Simulation summary

Y2RhIr in P4/mmm | r²SCAN | Y 4d PDOS at E_F (states/eV/Y atom) 0.22 | Rh 4d PDOS at E_F (states/eV/Rh atom) 0.56 | Ir 5d PDOS at E_F (states/eV/Ir atom) 0.43
C25H32N2O7 in P1 | r²SCAN+rVV10 | K/G 2.09 | longitudinal speed of sound 3.44 km s⁻¹ | transverse sound velocity 1.86 km s⁻¹ | Debye-averaged speed of sound 2.07 km s⁻¹ | T_Debye 300 K | lower limit of lattice thermal conductivity 0.94 W/m·K
ScNi4Bi in F-43m | r²SCAN | total magnetic moment per atom 0.17 μ_B/atom
Rb3Mn2Br2Cl5 in I4/mmm | r²SCAN+U+rVV10 shifted to the HSE06 gap | photon energy hν at the 1 per micron onset of direct absorption 5.44 eV | computed blueshift of the absorption onset from the bandgap 0.22 eV | photon energy hν at the 10 per micron onset of direct absorption 5.76 eV | optical absorption coefficient for vertical transitions at a wavelength of 589 nm 0.00 per μm | ideal solar cell efficiency for a 0.5 μm thick absorber with direct absorption only 0.0 %
Am2O2Se in P-3m1 | r²SCAN | E_f -2.86 eV/atom
β-SrNH | r²SCAN | energy separation ΔE to the next valence band 0.03 eV
LiBa2Fe2N3 in C2/c | r²SCAN | bulk modulus B 69 GPa
Ti3RhIr2 in Cmmm | r²SCAN | electric field gradient (EFG) V_zz at rhodium nuclei 5.21 ×10²¹ V/m² | asymmetry parameter of the electric field gradient at Rh 0.01
CaAuAl in P4/nmm | r²SCAN | ħω_p (intraband, unscreened) 5.33 eV | lowest bare plasma energy over all polarisations 2.56 eV | lowest plasmon energy 9.10 eV | α_s (opaque sample) 37 % | T_vis of a 10 nm film 22 % | hyperbolic spectral bandwidth Δ(ħω) 0.38 eV
ScTiCo4Al2 in P4/mmm | r²SCAN | nearest-neighbour bond length d(Co–Al) 2.51 angstrom | nearest-neighbour bond length d(Ti–Co) 2.51 angstrom | nearest-neighbour bond length d(Sc–Co) 2.59 angstrom
huntite-type ErFe3(BO3)4 in R32 | r²SCAN+U | in-plane (ab) electron effective mass 29 m0 | electron effective mass along c 24 m0
Y2MgSnO6 in R3 | r²SCAN shifted to the HSE06 gap | photon energy hν at the 1 per micron onset of direct absorption 5.59 eV | computed blueshift of the absorption onset from the bandgap 0.16 eV | photon energy hν at the 10 per micron onset of direct absorption 6.08 eV | optical absorption coefficient for vertical transitions at a wavelength of 589 nm 0.00 per μm | ideal solar cell efficiency for a 0.5 μm thick absorber with direct absorption only 0.0 %
BiCrS2 in R-3m | r²SCAN | λ at the reflectance dip 720 nm | reflectance R(λ_dip) 35 %
K2CuFe(CN)6 in C2/m | r²SCAN shifted to the HSE06 gap | RI (589 nm, ⊥ bc plane) 1.73 | n (E ∥ b, λ = 589 nm) 1.83 | refractive index along the c axis at 589 nm 1.87
C14H14Br2N4Pb in P2/c | r²SCAN+rVV10 | computed smallest direct band-gap energy E_g,dir 2.22 eV | bandgap calculated with spin–orbit coupling (SOC) 2.14 eV
Ba3ZnMo2O9 in C2 | r²SCAN+U shifted to the HSE06 gap | computed blueshift of the absorption onset from the bandgap 0.60 eV | photon energy hν at the 10 per micron onset of direct absorption 1.95 eV | optical absorption coefficient for vertical transitions at a wavelength of 589 nm 28 per μm | ideal solar cell efficiency for a 0.5 μm thick absorber with direct absorption only 13.6 %